1. lanthanum nickel antimonide LaNiSb (F-43m), (100) facet, NSP calculation: DFT (r2SCAN) (remark: may be polar) γ_surf 0.89 J/m2
2. SnK2Cl2F2 (201) surface (Pnma): r²SCAN+rVV10 γ_surf 0.23 J/m2
3. LiBO2 (10-11) surface (R-3c): DFT (r2SCAN) (remark: perhaps lowered by a distortion) γ_surf 0.19 J/m2
4. BiMn2Sr2SbH2 (100) surface (P4mm): DFT (r2SCAN) γ_surf 0.82 J/m2
5. HBO2 (10-2) surface (P21): DFT (r2SCAN) γ_surf 0.30 J/m2
6. chromium technetium boride Cr3TcB8 (Pm), (111) facet, NSP calculation: DFT (PBEsol) γ_surf 2.60 J/m2
7. Mn-Co compound Mn7Co (Im-3m), (310) facet: DFT (r2SCAN) γ_surf 1.81 J/m2
8. magnesium scandium sulfide Mg2ScS3 (P-3m1), (10-12) facet: r²SCAN+rVV10 γ_surf 0.70 J/m2
9. Ac2O3 (C2/m), (11-2) surface: DFT (PBEsol) (remark: may be polar) γ_surf 0.86 J/m2
10. potassium yttrium telluride KYTe2 (R-3m), (0001) facet: DFT (r2SCAN) γ_surf 0.42 J/m2
11. Ba2CdTaO6 (Fm-3m), (110) surface: DFT (r2SCAN) γ_surf 0.90 J/m2
12. GaInPtCa2As3 (10-13) surface (P3m1): r²SCAN+rVV10 γ_surf 0.94 J/m2
13. C10H17 (P-1), (110) surface: r²SCAN+rVV10 γ_surf 0.10 J/m2
14. nickel iron palladium oxide NiFe2PdO6 (R3), (01-15) facet: r²SCAN+U (remark: may be polar) γ_surf 1.61 J/m2
15. vacancy-ordered double perovskite Cs2TeBr6 (111) surface (Fm-3m): r²SCAN+rVV10 γ_surf 0.15 J/m2
16. Mg4B6O12Te (I-43m), (310) surface: DFT (r2SCAN) γ_surf 1.04 J/m2